First-principles data

crystal  symmetry  system  method  result
W3MoS4O4  Pm  -  LDA  E_mix (ref. W₃MoS₈ and W₃MoO₈, both Pmm2) 42.98 meV per atom
InGa3P2Sb2  P-4m2  -2% biaxial strain in the (001) plane  PBEsol  strain energy Es 6.355 meV per atom; avg. in-plane stress (+ = tension) -2.054 GPa